CoPtGe2 (P21/m), Au substituting for Co, 1 in 8 by vdW-DF2 (remark: doubtful: it includes the strain energy of another functional's geometry) → energy of substitution 1.23 eV
HfNbN$_2$ (#187), point defect Bi$_{\mathrm{Nb}}$ (site 1 of 2), 1-in-12 replacement by DFT-PBEsol → energy of substitution 6.35 eV
Ti2Pd3 (C2/m), In substituting for Ti, 1 in 12 by mBEEF (remark: doubtful: it includes the strain energy of another functional's geometry) → energy of substitution 0.19 eV
MoIr$_3$ (#194), point defect Cr$_{\mathrm{Mo}}$, 1-in-6 replacement by PET-OMat-S (machine-learned potential) → energy of substitution 0.55 eV
Ga$_3$Al$_4$N$_7$ (#8), point defect Si$_{\mathrm{Ga}}$ (site 3 of 3), 1-in-6 replacement by r2SCAN+rVV10 → energy of substitution 0.61 eV
ScHf$_2$Rh$_4$Zn (#166), point defect Cd$_{\mathrm{Zn}}$, 1-in-4 replacement by r2SCAN+D3(BJ)-ATM → energy of substitution 0.48 eV
VN (I41md), Pb substituting for V, 1 in 18 by DFT-r2SCAN → energy of substitution 9.24 eV
Li$_2$HgBr$_4$ (#111), point defect Sb$_{\mathrm{Hg}}$, 1-in-4 replacement by rev-vdW-DF2 (remark: doubtful: it includes the strain energy of another functional's geometry) → energy of substitution 1.47 eV
VMoMnFeAl (R3m), Ga substituting for Al, 1 in 7 by DFT-PBEsol → energy of substitution 0.30 eV
Nb$_3$B$_2$ (#127), point defect Cd$_{\mathrm{Nb}}$ (12-fold site), 1-in-18 replacement by DFT-HSE06 → energy of substitution 2.31 eV
Ga3AlN2P2 (P3m1), O substituting for N (next to 1 Al and 3 Ga), 1 in 8 by DFT-PBEsol → energy of substitution -1.74 eV
BaLaTe$_2$ (#166), point defect Se$_{\mathrm{Te}}$, 1-in-14 replacement by vdW-DF → energy of substitution -0.64 eV